{"compound": "tetragonal FeCoBaAs2", "space_group": "I-4m2", "system": "-2% biaxial strain in the (001) plane", "method": "PBE+SOC", "average DOS within approximately ±0.2 eV of the Fermi level [states/eV per atom]": 0.563}